Calculated properties

When neutral oxygen in an interstitial position in monoclinic AlGa$_2$Te$_3$ in #12 (cell size N$_{atoms}$ = 36) is calculated with HSE06+D3(BJ), the computed widest band gap in the vicinity of the Fermi level is 1.966 eV and the computed energy of the lowest unoccupied state relative to the highest occupied state is 1.966 eV.
We ran PBEsol on Hf2MnO3 in P-62c (remark: doubtful) and found that its DOS spin polarization near E$_F$ is 55.09 %.
We ran r2SCAN+SOC on tetragonal Ca$_2$Pt$_4$Si$_3$Zn in #115 and found that its near-Fermi-level density of states (DOS, window half-width ≈ 0.4 eV) is 0.486 states/eV per atom.
When FeCo4Pd3B8 in P1 is calculated with PBEsol, the computed band gap is 0.00 eV.
When palladium-site cobalt (4-fold site) in orthorhombic BaP$_2$Pd$_2$ in #67 (sublattice concentration 1/12) is calculated with vdW-DF, the near-Fermi-level density of states (DOS, window half-width ≈ 0.4 eV) is 0.539 states/eV per atom.
When tetragonal CaPd$_5$Sc$_4$ in #123 is calculated with r²SCAN, the formation energy per atom is -0.90 eV/atom.
We ran PBEsol on the (0001) facet of rhombohedral Al$_4$Co$_3$ in #166 (t$_{film}$ = 12.8 Å) and found that its E$_{vac}$ − E$_F$ is 4.48 eV.
When rhombohedral CGeSi$_3$ in #166 is calculated with HISS (remark: doubtful), the computed band gap is 0.25 eV.
When the (11-20) surface of Sc2Te3 in R-3 (14.1 Å film) is calculated with HSEsol, the ionization energy is 5.96 eV.
When Mg2CdHg2Te5 in C222 is calculated with r2SCAN+D4, the direction-averaged hole mass m$_h$ (harmonic mean) is 0.232 m₀.
We ran PBEsol on Pb substituting for Ge (8-fold site) in Ca5Ge3 in I4/mcm (1 in 12) and found that its near-Fermi-level density of states (DOS, window half-width ≈ 0.4 eV) is 0.523 states/eV per atom.
When oxygen-site carbon in cubic Ni$_2$SiO$_4$ (dinickel orthosilicate) in #227 (C doping level: 12.5%) is calculated with LDA+U, the total spin moment m$_s$ of the cell is 6 μ_B and the largest on-site spin moment is 1.764 μ_B.
We ran PET-OMat-S (machine-learned potential) on rhombohedral Sc$_4$SiZn$_3$ in #166 and found that its lowest Γ-point phonon frequency excluding acoustic modes (imaginary reported as negative) is 91.08 cm^-1.
We ran HSE06 on the (110) surface of Rh8Ni in I4/mmm (22.5 Å film) and found that its near-Fermi-level density of states (DOS, window half-width ≈ 0.2 eV) is 1.069 states/eV per atom.
We ran r2SCAN+SOC on titanium-site hafnium in tetragonal Al$_2$IrNi$_2$RhTi$_2$ in #115 (sublattice concentration 1/8) (remark: doubtful: it includes the strain energy of another functional's geometry) and found that its ΔE$_{sub}$ is 0.07 eV.
We ran PBEsol on calcium-site indium (8-fold site) in rhombohedral Ca$_4$IrO$_6$ in #167 (sublattice concentration 1/16) and found that its ΔE$_{sub}$ is 3.91 eV.
When the (110) facet of tetragonal NbPt$_2$ in #139 (t$_{film}$ = 9.6 Å) is calculated with TASK, the near-Fermi-level density of states (DOS, window half-width ≈ 0.2 eV) is 0.496 states/eV per atom.
We ran r2SCAN+SOC on tetragonal Ge$_2$LaRu$_2$ in #139 and found that its computed band gap is 0.00 eV.
When the (010) facet of orthorhombic Co$_2$Ga$_5$La in #71 (t$_{film}$ = 17.1 Å) is calculated with HSE03, the near-Fermi-level density of states (DOS, window half-width ≈ 0.2 eV) is 0.396 states/eV per atom.
When monoclinic Al$_2$As$_2$In$_2$PSb in #8 is calculated with HSE06, the length of lattice vector a is 13.88 Å, the lattice parameter b is 4.200 Å, the c is 7.314 Å, the density ρ is 4.638 g/cc, the avg. NN distance r$_{NN}$ is 2.499 Å and the mean nearest-neighbour (NN) distance of phosphorus for a coordination number of 4 is 2.497 Å.
When a neutral In vacancy (site 2 of 5) in In5N2P3 in Cm (30-atom cell, from the pure elements) is calculated with PBEsol, the defect formation enthalpy ΔH$_f$ is 2.25 eV.
We ran PET-OMat-S (machine-learned potential) on the (11-20) surface of LaNiGe in P63/mmc (6.2 Å film) and found that its surface energy is 1.20 J m-2.
We ran HSE03 on tungsten-site iron in monoclinic WAs$_2$ (tungsten diarsenide) in #12 (sublattice concentration 1/12) and found that its near-Fermi-level density of states (DOS, window half-width ≈ 0.4 eV) is 0.299 states/eV per atom.
We ran PET-OMat-S (machine-learned potential) on zirconium-site vanadium in orthorhombic PdSiZr in #62 (sublattice concentration 1/8) and found that its ΔE$_{sub}$ is 1.73 eV.
We ran PBEsol on the (10-11) surface of Ir3Cu2 in R-3m (6.9 Å film) and found that its E$_{vac}$ − E$_F$ is 5.13 eV.
We ran optB86b-vdW on cubic Ni$_2$ScZr in #225 and found that its near-Fermi-level density of states (DOS, window half-width ≈ 0.2 eV) is 0.905 states/eV per atom and its average v$_F$ is 3.697 10⁵ m/s.
When the (11$\bar{2}$0) facet of rhombohedral B$_2$PSb in #160 (t$_{film}$ = 8.6 Å) is calculated with sX-LDA, the EA is 4.74 eV.
When the (101) facet of tetragonal FIRb in #139 (t$_{film}$ = 8.1 Å) is calculated with HISS+SOC, the computed band gap is 2.92 eV.
When a neutral vacancy on the sulfur sublattice in rhombohedral LaSSeY in #160 (cell size N$_{atoms}$ = 28) is calculated with MS-PBEl, the near-Fermi-level density of states (DOS, window half-width ≈ 0.4 eV) is 0.504 states/eV per atom.
When copper-site tin in monoclinic CuSiO$_3$ (copper(II) metasilicate) in #11 (sublattice concentration 1/6) is calculated with MVS (remark: not the ground state), the total spin moment m$_s$ of the cell is 2.999 μ_B and the largest on-site spin moment is 0.502 μ_B.
We ran PET-OMat-S (machine-learned potential) on a neutral selenium-on-platinum antisite (site 4 of 4) in triclinic Pt$_4$SSe$_5$Te$_2$ in #1 (24-atom supercell, referenced to the pure elements) (remark: doubtful: it includes the strain energy of another functional's geometry) and found that its defect formation enthalpy ΔH$_f$ is 2.00 eV.
We ran PBEsol on BaAg6P2 in P4/mmm and found that its near-Fermi-level density of states (DOS, window half-width ≈ 0.4 eV) is 0.287 states/eV per atom.